Calculated properties

Crystal; Symmetry; System; Functional; Result
RbCuO2; Cmcm; at 300 K; r²SCAN; "median vg (heat carriers, highest-κ direction) 4.1 km s⁻¹; τ_median of heat carriers along the axis of largest κ 1.3 ps"
Rb₂Pt₃S₄; No. 69; -; r2SCAN with spin–orbit coupling; intrinsic σ/τ at 900 K 0.00063 ×10¹⁸ per Ω m s